PET-MAD, by classical dynamics run on tin(IV) oxide (C2/m, No. 12), element: O, temperature: 1200, vacancies: 2 (remark: an upper limit) finished: log10 of O's ionic conductivity (or its upper limit) at 1200 K with 2% of its sites empty, in dynamics under a universal potential = -2.40 S/cm